DFT results

hydroxylated (-111) surface of monoclinic ZrO₂ with 4.5 bridging OH groups per nm², surface Zr atom (bonded to 6 O, and to N of the adsorbate; 1.5 Å below the adsorbate-free surface's top heavy atom) beside intact adsorbed trisilylamine, coverage 0.75 per nm² by HSE06 ΔSCF on r2SCAN+rVV10 geometries (remark: its lab check passed, but had no case like this; less sure for a transition metal in a compound) → zirconium 3d5/2 core-electron binding energy shift (ΔCEBE) from the same level in the substrate -0.01 eV
low-cristobalite SiO₂ (101) facet terminated by single silanols at 4.9/nm², Zr atom (in C6H17N3Zr; bonded to 3 N and C, and to 2 O of the surface) of the adsorbed product of the step O-Zr(NMe2)3* + O → O-Zr(NMe2)2(NMeCH2)* + OH (earlier: Zr(NMe2)4 binds at O-H and loses NMe2 as HNMe2), coverage 0.61 per nm² by HSE06 ΔSCF on r2SCAN+rVV10 geometries (remark: not checked against measurements; the product may have lower forms; less sure for a transition metal in a compound) → Zr 3d5/2 CLS relative to Zr bonded to 4 N in gaseous TDMAZ 0.74 eV